DFT results

orthorhombic CaMn2O4 in Pbcm / r²SCAN / compression modulus: 125 GPa
monoclinic La6Rh3Pd in P21/m / r²SCAN / compression modulus: 46 GPa
monoclinic Cu2Ga2TeSe3 in C2 / r²SCAN / compression modulus: 65 GPa
Mg2CdZn2S5 in I-4m2 / r²SCAN / compression modulus: 67 GPa